First-principles data

Crystal	Space group	System	Method	Remark	Result
amorphous InGaZnO₄ (a-InGaZnO₄)	-	O atom (neighbours Ga at 1.91 Å (which has 5 O), In at 2.16 Å (5 O), In at 2.17 Å (5 O), In at 2.22 Å (6 O)), defect-free, quenched sample 4	LAK ΔSCF on r²SCAN geometries	not checked against measurements; a learned potential made the glass	core-level O 1s binding-energy shift (relative to its element's mean in the defect-free film) 0.15 eV
Hf2PbC	P63/mmc	-	RPBE + Boltzmann transport	the same calculation in r2SCAN missed its lab check	phonon-limited resistivity at 373 K (along a) 16.2 μΩ cm; phonon-limited resistivity at 373 K (along c) 76.7 μΩ cm; phonon-limited resistivity at 373 K (averaged over directions) 22.0 μΩ cm
gas-phase reaction Sn(tBu)(NMe2)3 → SnH(tBu)(NMe2)2 + MeN=CH2	-	-	transition-state theory on CCSD(T)//PBE0-D3(BJ)	not checked against measurements	log10 of the high-pressure rate constant in s⁻¹ (200 °C) -12.9; log10 of the high-pressure rate constant in s⁻¹ (300 °C) -8.3; log10 of the high-pressure rate constant in s⁻¹ (400 °C) -5.1
a-SiO₂ with 4.1 OH/nm²	-	reaction OH* + MeSO3H → O3SMe* + H2O (surface group's replacement), 1.45 nm² cell	transition-state theory on ωB97M-V//r²SCAN+rVV10 with a CCSD(T) cluster correction	not checked against measurements; one patch of a glass that a learned potential made	log10 of the rate constant of crossing the barrier in s⁻¹ (from the adsorbed state, 400 °C) 4.1
single gas-phase pair of neutral Co and Cs atoms	-	lowest electronic state found, spin-unrestricted	scalar-relativistic Hartree-Fock	unlike r2SCAN's	net number of unpaired spins (2.4 Å apart) 4
dissociation of adsorbed Al(CH₃)BrCl into adsorbed Al(CH₃)Br and Cl on the Al/Sc-terminated Al₃Sc(111) surface	-	-	harmonic transition-state theory on r²SCAN+rVV10//rev-vdW-DF2	the same calculation in rev-vdW-DF2 missed its lab check on barriers	log10 of the forward rate constant in s⁻¹ (200 °C) 10.4; log10 of the forward rate constant in s⁻¹ (300 °C) 10.8; log10 of the forward rate constant in s⁻¹ (400 °C) 11.0; log10 of the backward rate constant in s⁻¹ (300 °C, per site at unit coverages) 9.3; log10 of the reaction probability per collision from the gas (300 °C) 0.0
*CH₃C(CH₂)O + *O → *CH₂C(CH₂)O + *OH on Ru(101̄5)	-	-	harmonic transition-state theory on RPBE//rev-vdW-DF2	the barrier may be too low, as DFT didn't follow the whole path	log10 of the forward rate constant in s⁻¹ (200 °C, per site at unit coverages) -2.8; log10 of the forward rate constant in s⁻¹ (300 °C, per site at unit coverages) -0.2; log10 of the forward rate constant in s⁻¹ (400 °C, per site at unit coverages) 1.7; log10 of the backward rate constant in s⁻¹ (300 °C, per site at unit coverages) 2.6
single gas-phase pair of neutral In and Bi atoms	-	lowest electronic state found, relative to the separate atoms	scalar-relativistic PBE0	not checked against measurements; lacks spin-orbit coupling, which matters here	interaction energy (1.2 Å apart) 146.1 eV; interaction energy (1.3 Å apart) 94.36 eV; interaction energy (1.4 Å apart) 61.35 eV; interaction energy (1.5 Å apart) 40.03 eV; interaction energy (1.6 Å apart) 26.10 eV; interaction energy (1.8 Å apart) 10.76 eV